Calculated properties

At the r2SCAN+rVV10 level, an unsupported 2-cation-layer (001) slab cleaved from ferroelectric o-HfO2 (Pca21) (polar axis c, with 2 H2O taken up on each face per 26 Å² cell, faces named by its polarization as cut) (remark: not checked against measurements; the film left that phase as it relaxed, and what it became depends on the search) shows a mean cation–O bond length for 3-coordinate O on the negatively polarized surface of 2.07 Å, an average net Bader charge of O with 3 cation neighbors at the P− surface of -1.30 e, an average M–OH distance for OH bridging 2 metal centers on the P− side of 2.19 Å and an avg. Bader partial charge of OH (bound to 2 cations, negative polar surface) of -0.69 e.
According to r2SCAN+rVV10, an unsupported 6-cation-layer (011) slab cleaved from ferroelectric o-ZrO2 (Pca21) (polar axis c, with 3 H2O taken up on each face and 1 × (H⁺ taken off on the positive face and H⁺ added on the negative face) per 38 Å² cell) (remark: not checked against measurements) has a mean cation–O bond length for 3-coordinate O on the negatively polarized surface of 2.11 Å, an average net Bader charge of O with 3 cation neighbors at the P− surface of -1.31 e, an average bond length of OH coordinated to 1 cation on the negatively polarized surface of 2.13 Å, a mean Bader charge on OH bonded to 1 cation at the negative polar face of -0.68 e, an average M–OH distance for OH bridging 2 metal centers on the P− side of 2.24 Å and an avg. Bader partial charge of OH (bound to 2 cations, negative polar surface) of -0.72 e.